O3 adsorbed on amorphous Al2O3 with 7.2 OH per nm², coverage 0.90 per nm², intact by r2SCAN+rVV10 (remark: one small patch, and a learned potential made the glass; the surface is metastable, as it has a lower form) → distortion energy of the surface on adsorption 0.06 eV, molecular deformation energy on adsorption 0.01 eV, adsorbate-surface interaction energy relative to the deformed fragments -0.70 eV, nonlocal dispersion contribution to the adsorption energy -0.21 eV, change in zero-point energy upon adsorption 0.04 eV, top harmonic vibrational wavenumber of the adsorbate 1188 1/cm
hydrolysis of the Ge–Si bond in the SiGe cluster model Ge(SiH₃)₂(OH)-SiH₃ by H2O in aqueous solution, microsolvated by 3 additional waters, in pure water, direct adduct-free channel by ωB97M-V/SMD//B3LYP-D4 (remark: this method missed its lab check; ωB97M-V's barriers for Ge and SiGe are far above those from measured etch rates) → gas-phase electronic contribution to ΔG‡ at 25 °C 132.9 kJ/mol, solvation part of ΔG_act (continuum model, T = 25 °C) -11.9 kJ/mol, zero-point correction to the Gibbs free energy barrier at 25 °C -2.5 kJ/mol, ΔH_therm contribution to ΔG‡(25 °C) -0.7 kJ/mol, entropic contribution (−TΔS‡) to the Gibbs free energy of activation at 25 °C 46.2 kJ/mol
the aqueous cleavage of the Ge-O bond of Ge(OH)2F-OGe(OH)3 (a cluster model of GeO2) by HF2⁻, 3 further explicit waters, etchant at 1 mol/L, associative path by LC-ωPBE-D3(BJ)/SMD//B3LYP-D4 (remark: this method missed its lab check) → largest free energy barrier at 25 °C measured from the reactants or any preceding minimum 36.0 kJ/mol, log10 of the Eyring rate constant per bond (s⁻¹) at 25 °C and 1 M etchant 6.5
dissociation of adsorbed SiClF₂ into SiClF* and F* on Si-terminated Mo₅Si₃(110) by r2SCAN+rVV10//rev-vdW-DF2 (remark: the same calculation in rev-vdW-DF2 missed its lab check) → activation energy (Ea) relative to the adsorbed reactant state 0.61 eV